trigonal Nb3Se8Ta [P-3m1]; r2SCAN meta-GGA (remark: doubtful: it includes the strain energy of another functional's geometry); energy of mixing from TaSe2 and NbSe2 in the P-3m1 structure: -1.969 meV/atom
trigonal NbSe8Ta3 [P-3m1]; r2SCAN meta-GGA (remark: doubtful: it includes the strain energy of another functional's geometry); energy of mixing from TaSe2 and NbSe2 in the P-3m1 structure: -2.280 meV/atom